Computed values

tetragonal Ge1 Mg1 N4 Si2 (space group I4̄) by DFT-LDA (remark: doubtful: the cell and its end members may not have kept one structure) → E_mix (ref. MgSiN₂ and GeSiN₂, both I4̄2d) 37.63 meV per atom